Calculated properties

| formula | system | method | remark | mixing energy relative to isostructural GeBiSbTe4 and GeBiSbSe4 sheets [meV per atom] |
|---|---|---|---|---|
| GeBiSbTeSe3 | sheet | PET-OMAD-S (machine-learned potential) | doubtful: the cell and its end members may not have kept one structure | 10.18 |